DFT results

With r²SCAN, we obtain for a Ga atom (bonded to 4 O; 3.52 Å from the defect) at an O vacancy holding two H (charge +2; as one H on metal and a hydroxyl; the missing O was bonded to 3 In and 1 Zn; nearest metals In at 1.8 Å, Zn at 2.0 Å, In at 2.4 Å, In at 2.6 Å and Ga at 3.5 Å) in amorphous InGaZnO4 (remark: not checked against measurements; a learned potential made the glass; includes a lasting rearrangement of the glass; without the cell's charged background, about 0.2 eV higher per unit of positive charge; with the core hole its sign may differ) a Ga 1s BE shift (initial state only) vs. mean Ga BE of the defect-free film of 0.04 eV and a Ga 1s binding energy shift in the initial-state approximation, relative to the same atom without the defect of 0.10 eV. Calculations on a Ga atom (bonded to 5 O; 3.48 Å from the defect) at an O vacancy holding one H (charge -1; as H on metal; the missing O was bonded to 3 Ga; nearest metals Ga at 1.1 Å, Ga at 1.6 Å, Ga at 2.5 Å, Ga at 3.1 Å and Ga at 3.4 Å) in amorphous Ga2O3 with r²SCAN (remark: not checked against measurements; a learned potential made the glass; metals trap two of the electrons, and in HSE06 such forms are almost never as stable as charge +1; without the cell's charged background, about 0.2 eV higher per unit of positive charge; with the core hole its sign may differ) yield a Ga 1s BE shift (initial state only) vs. mean Ga BE of the defect-free film of -0.17 eV and a Ga 1s binding energy shift in the initial-state approximation, relative to the same atom without the defect of 0.07 eV.